Calculated properties

compound	symmetry	system	method	Debye temperature derived from elastic moduli [K]
SrMg2Au	Cmcm, #63	-	HSE06 hybrid DFT	215.5
ordered In0.2Ga0.6Al0.2Sb	Imm2, #44	-	PET-OMat-S (machine-learned potential)	233.2
BaZn2Al	R-3m, #166	-	HSE06 hybrid DFT	226.4
LiAg2SbS4	I-4, #82	-	DFT (PBEsol)	209.2
CaLi4P2	R-3m	-	DFT (PBEsol)	595.6
Sr2YScNi4Zn2	C222, #21	-	HSE06 hybrid DFT	247.7
ordered NaMgSb0.5P0.5	P4mm, #99	1/1 superlattice	PET-OMat-S (machine-learned potential)	294.8
CsCuS	Cmcm, #63	-	DFT (PBEsol)	140.3
LaAlSeS	Pm, #6	-	PET-OMat-S (machine-learned potential)	301.1
MgSnPBi	I212121	-	r2SCAN meta-GGA	210.7
Al2WO6	P-31m, #162	-	DFT (PBEsol)	799.9
ordered Cs0.5K0.5Br	R-3m, #166	-	BLYP+D3	142.9
Mg2AgAlSe4	I-42m	-	HSE06 hybrid DFT	241.5
Rb2LiAgThO4	Cm, #8	-	MACE-MPA-0 (machine-learned potential)	179.7
LiIrSe2	R-3m	-	HSE06 hybrid DFT	231.4
BeHgZn2Te4	P-4m2	-	DFT (PBEsol)	209.6